First-principles data

PH$_2$F$_3$ (space group Cmcm), at 1.5 GPa by optB88-vdW => theoretical VBM–CBM gap 6.38 eV